PBEsol ΔSCF on r2SCAN+rVV10 geometries predicts that a C atom (bonded to 3 H and Al; one of 3 alike) of intact adsorbed AlMe3 on amorphous Si2N2O with 1.7 NH2, 3.4 OH and 3.4 NH per nm² (coverage 0.85 per nm²) (remark: its lab check passed, but had no case like this; one small patch, and a learned potential made the glass; the surface is metastable, as it has a lower form) has a core-level C 1s binding energy (from the vacuum level of the adsorbate-free surface, calibrated to one measured line) of 287.94 eV.